Computed values

P substituting for Te (site 1 of 4) in MoTe4Br [P-1] (1 in 16) was studied in r2SCAN (remark: doubtful: it includes the strain energy of another functional's geometry), where its substitution energy equals 1.0 eV.

Within rev-vdW-DF2, the Ag_Sn defect (site 3 of 3) in CuO4Sn3 [No. 99] (1 out of 12) is found to have a substitution energy of 2.5 eV.

Al substituting for Ga in Li3Ga2 [R-3m] (1 in 14) was studied in PBEsol, where its substitution energy equals 0.4 eV.

Within rev-vdW-DF2, Au substituting for Ru in RuB2 [Pmmn] (1 in 8) (remark: doubtful: it includes the strain energy of another functional's geometry) is found to have a substitution energy of 4.3 eV.